ZrTi4N5 [I4/m], (001) surface, 6.4 Å film
functional: GGA-PBE
remark: doubtful: it includes the strain energy of another functional's geometry
surface energy γ: 1.13 J/m^2

AlB3N2P2 [Cm], (0 1 0) slab, 6.1 Å slab
functional: MACE-MPA-0 (machine-learned potential)
surface energy γ: 0.65 J/m^2

TaWMo [Fmm2], (1 0 0) slab, 4.8 Å slab
functional: GGA-PBE
remark: doubtful: it includes the strain energy of another functional's geometry
surface energy γ: 3.51 J/m^2

LiSbS2 [C2/c], (0 0 1) slab, 8.2 Å slab
functional: GGA-PBEsol
remark: doubtful
surface energy γ: 0.33 J/m^2

PdCoOSe [R3m], (11-20) surface, 4.8 Å film
functional: GGA-PBE
surface energy γ: 0.55 J/m^2

Fe4CoPt5 [P4/mmm], (1 1 0) slab, 7.6 Å slab
functional: SevenNet-l3i5 (machine-learned potential)
surface energy γ: 2.08 J/m^2

SnCdTe2 [R-3m], (11-20) slab, 8.7 Å slab
functional: PET-OMat-S (machine-learned potential)
surface energy γ: 0.12 J/m^2

tantalum pentoxide [Cmmm], (0 1 0) slab, 12.9 Å slab
functional: GGA-PBEsol
remark: doubtful: it includes the strain energy of another functional's geometry
surface energy γ: 0.71 J/m^2

wurtzite MgO [P63mc], (10-10) surface, 11.4 Å film
functional: rigid-ion Morse (force field)
surface energy γ: 1.22 J/m^2
measured: MgO (phase not stated): surface energy 1.2 J/m² (single crystal, 77 K, approximate mean effective surface energy to initiate cleavage, pre-cracked and tested at -196 C, double-cantilever beam cleavage)

alpha-germanium telluride, (11-20) slab, 16.6 Å slab
functional: GGA-PBEsol
surface energy γ: 0.35 J/m^2

Sn3Ge2 [P4/mbm], (1 0 0) slab, 8.0 Å slab
functional: WC
remark: doubtful: it includes the strain energy of another functional's geometry
surface energy γ: 0.49 J/m^2

AgFeAs [P4/nmm], (0 0 1) slab, 18.0 Å slab
functional: MACE-MPA-0 (machine-learned potential)
surface energy γ: 0.55 J/m^2

yttrium niobate [P2/c], (0 0 1) slab, 5.3 Å slab
functional: GGA-PBE
surface energy γ: 0.74 J/m^2

D0a MoNi3, (1 0 0) slab, 6.3 Å slab
functional: PET-OMAD-S (machine-learned potential)
surface energy γ: 2.48 J/m^2

antifluorite Rb2Se [Fm-3m], (111) surface, 4.6 Å film
functional: PBE+D3(BJ)
surface energy γ: 0.22 J/m^2

Pb2SSe [R-3m], (11-20) slab, 8.6 Å slab
functional: LAK
remark: doubtful: it includes the strain energy of another functional's geometry
surface energy γ: 0.25 J/m^2